Simulation summary

We ran PBEsol+SOC on NPuTe (space group P4/nmm, No. 129) (+1% biaxial strain in the (001) plane) and found that its calculated electronic band gap is 0.0 eV. When AgCuNa2Te2 (space group P-6m2, No. 187) is calculated with r2SCAN, the calculated electronic band gap is 0.7 eV. We ran r2SCAN on Se2Te4V3 (space group P3m1, No. 156) (no spin) and found that its mean density of states in a window of roughly ±0.2 eV centred on E_F is 1.145 states/eV per atom. We ran MACE-MPA-0 (machine-learned potential) on Hf2NiSi3 (space group Fmmm, No. 69) (remark: without LO-TO splitting) and found that its highest Γ-point phonon frequency is 505 1/cm. We ran PET-OMat-S (machine-learned potential) on C3N3Ta2W4 (space group P3m1, No. 156) and found that its enthalpy of formation is -0.4 eV/atom. We ran r²SCANh on F2Hf2NbO8V (space group Cm, No. 8) and found that its calculated E_g^dir is 4.383 eV. When Se4VZn2 (space group I-4, No. 82) is calculated with PBEsol, the total magnetic moment per atom is 0.1 μB per atom. We ran r2SCAN on Ag3Se4Te (space group Pm-3m, No. 221) (C2/m order with 50% unlike pairs) and found that its enthalpy of formation is -0.1 eV/atom. We ran SevenNet-0 (machine-learned potential) on Sc3Sn (space group Pm-3m) and found that its G_H is 12.73 GPa, its Hill-averaged Young's modulus is 35.97 GPa, its stiffness matrix element C11 is 81.36 GPa, its stiffness matrix element C12 is 62.88 GPa, its stiffness matrix element C44 is 15.78 GPa and its Poisson's ratio (Voigt–Reuss–Hill average) is 0.413. We ran LDA on Be5Fe (space group F-43m, No. 216) (+1.5% uniaxial strain along [001]) and found that its volume is 8 Å³/atom. When Ga2S2SeTeZn (space group P1, No. 1) is calculated with PBEsol+D3(BJ), the calculated E_g^dir is 1.443 eV. When As4Ga2MgSi (space group Ama2, No. 40) is calculated with r2SCAN, the enthalpy of formation is -0.4 eV/atom.